gas-phase reaction cyclo[C(CH3)CH2CH2CH2CH2CH] → cyclo[C(CH3)CHCH2CH2CHCH] + H2 / transition-state theory on CCSD(T)//PBE0-D3(BJ) with Lindemann falloff (remark: the same calculation in ωB97M-V missed its lab check on main-group rates) / log₁₀ of the unimolecular rate constant k_uni (s⁻¹) at 300 °C in 100 Pa of N2: -11.1